| formula | symmetry | system | method | result |
|---|---|---|---|---|
| ZrCoC | P-62m | - | PBEsol | magnetic moment 0.2 Bohr magnetons per atom |
| LaAu2Ag2 | I4/mmm | (100) surface plane, 8.0 Å thin film | r2SCAN | work function Φ 3.5 eV |
| Ba3Ge4 | Immm | (010) surface plane, 7.5 Å thin film | HISS | work function Φ 3.3 eV |
| In6P3AsSb2 | Pm | Se dopant on a P site (site 2 of 3), substitution level 1/6 | HSE06 | calculated electronic gap between occupied and empty levels 0.000 eV |